First-principles data

SrPt2Si in P6222; r²SCAN; r.m.s. band velocity at the Fermi level 0.38 ×10⁶ m/s; Allen–Dynes logarithmically averaged phonon energy 12 meV; Allen–Dynes root-mean-square phonon frequency ω<sub>2</sub> 21 meV; product λ⟨ω²⟩ of electron-phonon coupling strength and mean-square phonon energy 190 meV²; phonon energy at which the cumulative electron-phonon coupling λ(ω) reaches half its total 11 meV; highest phonon energy ħω_max 58 meV
PrSn3 in Pm-3m; r²SCAN; dimensionless electron–phonon coupling (EPC) strength λ 1.29; relative contribution of the three lowest phonon branches to λ 46 %; superconducting T<sub>c</sub> without 4f moments 7.3 K; SC transition temperature including gap anisotropy in the absence of 4f moments 7.4 K; superconducting transition temperature from the McMillan equation without 4f moments 7.1 K; T<sub>c</sub> (Allen-Dynes, no 4f moments) 7.7 K
lead zirconate in Pnma, electrons; r2SCAN + spin-orbit coupling; Seebeck coefficient α for a doping density of 1e+18/cm³ at room temperature -395 uV/K; Seebeck coefficient α for a doping density of 1e+19/cm³ at room temperature -206 uV/K; Seebeck coefficient α for a doping density of 1e+20/cm³ at room temperature -74 uV/K; Seebeck coefficient α for a doping density of 1e+21/cm³ at room temperature -38 uV/K
Ba<sub>2</sub>MgP<sub>2</sub> in Ibam, T = 300 K; r2SCAN+rVV10; lattice contribution to the thermal conductivity parallel to a 1.9 W/mK; lattice thermal conductivity κ<sub>l</sub> in the b direction 1.7 W/mK; lattice thermal conductivity along [001] 2.9 W/mK